DFT results

AlOs (space group Pm-3m), boron interstitial (B_{i}), in 1 bar B2H6 + 1 bar H2, provided no compound precipitates
functional: PBEsol on rescaled r2SCAN geometries
remark: not checked against measurements
log₁₀ ceq (dissolved B atoms per host atom, T = 100 °C): -7.6
log₁₀ ceq (dissolved B atoms per host atom, T = 400 °C): -2.0

Ru (space group P63/mmc), boron interstitial (B_{i}), in 1 bar B2H6 + 1 bar H2, provided no compound precipitates
functional: r2SCAN+rVV10 on rescaled r2SCAN geometries
remark: the same calculation in r2SCAN missed its lab check on heats of solution
log₁₀ ceq (dissolved B atoms per host atom, T = 100 °C): -6.8

Cu (space group Fm-3m), boron interstitial (B_{i}), in 1 bar B2H6 + 1 bar H2, provided no compound precipitates
functional: r2SCAN+rVV10 on rescaled r2SCAN geometries
remark: the same calculation in r2SCAN missed its lab check on heats of solution
log₁₀ ceq (dissolved B atoms per host atom, T = 100 °C): -16.5
log₁₀ ceq (dissolved B atoms per host atom, T = 400 °C): -6.9
log₁₀ ceq (dissolved B atoms per host atom, T = 800 °C): -2.3

AlNi3 (space group Pm-3m), boron interstitial (B_{i}), in 1 bar B2H6 + 1 bar H2, provided no compound precipitates
functional: r2SCAN+rVV10 on rescaled r2SCAN geometries
remark: not checked against measurements; run without spin, though r2SCAN would give the crystal moments; beyond the dilute limit, so only a formal value
log₁₀ ceq (dissolved B atoms per host atom, T = 100 °C): 17.7
log₁₀ ceq (dissolved B atoms per host atom, T = 400 °C): 11.8
log₁₀ ceq (dissolved B atoms per host atom, T = 800 °C): 9.1

Al3Sc (space group Pm-3m), interstitial B, under 1 bar each of B2H6 and H2, if no compound forms
functional: PBEsol on rescaled r2SCAN geometries
remark: not checked against measurements
log₁₀ ceq (dissolved B atoms per host atom, T = 100 °C): -14.5
log₁₀ ceq (dissolved B atoms per host atom, T = 400 °C): -5.9

RuSi (space group Pm-3m), interstitial B, under 1 bar each of B2H6 and H2, if no compound forms
functional: PBEsol on rescaled r2SCAN geometries
remark: not checked against measurements
log₁₀ ceq (dissolved B atoms per host atom, T = 100 °C): -29.6
log₁₀ ceq (dissolved B atoms per host atom, T = 400 °C): -14.2
log₁₀ ceq (dissolved B atoms per host atom, T = 800 °C): -6.9

CTa (space group Fm-3m), boron interstitial (B_{i}), in 1 bar B2H6 + 1 bar H2, provided no compound precipitates
functional: r2SCAN+rVV10 on rescaled r2SCAN geometries
remark: not checked against measurements
log₁₀ ceq (dissolved B atoms per host atom, T = 100 °C): -46.3
log₁₀ ceq (dissolved B atoms per host atom, T = 400 °C): -23.2
log₁₀ ceq (dissolved B atoms per host atom, T = 800 °C): -12.4

Mo (space group Im-3m), B–vacancy complex, equilibrated vacancies, P_B2H6 = P_H2 = 1 bar, provided no compound phase forms
functional: RPBE on rescaled r2SCAN geometries
remark: not checked against measurements
log₁₀ ceq (dissolved B atoms per host atom, T = 100 °C): -18.3
log₁₀ ceq (dissolved B atoms per host atom, T = 400 °C): -7.0

Ni3Si (space group Pm-3m), boron interstitial (B_{i}), in 1 bar B2H6 + 1 bar H2, provided no compound precipitates
functional: r2SCAN+rVV10 on rescaled r2SCAN geometries
remark: not checked against measurements; beyond the dilute limit, so only a formal value
log₁₀ ceq (dissolved B atoms per host atom, T = 400 °C): -1.9
log₁₀ ceq (dissolved B atoms per host atom, T = 800 °C): 0.5

Ti (space group P63/mmc), B–vacancy complex, equilibrated vacancies, P_B2H6 = P_H2 = 1 bar, provided no compound phase forms
functional: r2SCAN+rVV10 on rescaled r2SCAN geometries
remark: not checked against measurements; beyond the dilute limit, so only a formal value
log₁₀ ceq (dissolved B atoms per host atom, T = 400 °C): 1.6
log₁₀ ceq (dissolved B atoms per host atom, T = 800 °C): 3.5

TaN (space group P-6m2), interstitial B, B takes a site of N and pushes that atom out, under 1 bar each of B2H6 and H2, if no compound forms
functional: RPBE on rescaled r2SCAN geometries
remark: not checked against measurements
log₁₀ ceq (dissolved B atoms per host atom, T = 100 °C): -61.9
log₁₀ ceq (dissolved B atoms per host atom, T = 400 °C): -31.9
log₁₀ ceq (dissolved B atoms per host atom, T = 800 °C): -17.9

Al3Ti (space group I4/mmm), boron interstitial (B_{i}), in 1 bar B2H6 + 1 bar H2, provided no compound precipitates
functional: DFT-r2SCAN
remark: not checked against measurements
log₁₀ ceq (dissolved B atoms per host atom, T = 100 °C): -6.5

Pt (space group Fm-3m), boron interstitial (B_{i}), in 1 bar B2H6 + 1 bar H2, provided no compound precipitates
functional: DFT-r2SCAN
remark: this method missed its lab check on heats of solution; run without spin, though r2SCAN would give the crystal moments; beyond the dilute limit, so only a formal value
log₁₀ ceq (dissolved B atoms per host atom, T = 100 °C): 10.7
log₁₀ ceq (dissolved B atoms per host atom, T = 400 °C): 8.2
log₁₀ ceq (dissolved B atoms per host atom, T = 800 °C): 7.2